First-principles data

compound  space group  method  remark  result
IrPtAg2Cu6  #6  vdW-DF-cx  doubtful: it includes the strain energy of another functional's geometry  energy of formation 0.1 eV/atom
Sc2MnIr2Sn  P-3m1  r²SCAN  -  net moment 0.7 μB/atom